Simulation summary

Task: estimate the r2SCAN+rVV10//rev-vdW-DF2 result for H$_2$O adsorbed on Cl-precovered Ru(0001) with 6.9 Cl atoms per nm² (slab cell with a surface area of 1.02 nm²) (remark: the same calculation in rev-vdW-DF2 missed its lab check on clean surfaces).
Answer: surface binding energy of the adsorbate, E$_b$ (negative if bound) -0.87 eV and ΔE$_{ads}$ relative to the clean surface (positive = weaker adsorption) -0.13 eV

Task: estimate the r2SCAN+rVV10//rev-vdW-DF2 result for H$_2$O on C$_6$H$_6$-precovered Mo(110) (1.7 C$_6$H$_6$/nm²) (slab cell with a surface area of 1.75 nm²) (remark: the same calculation in rev-vdW-DF2 missed its lab check on clean surfaces).
Answer: surface binding energy of the adsorbate, E$_b$ (negative if bound) -0.72 eV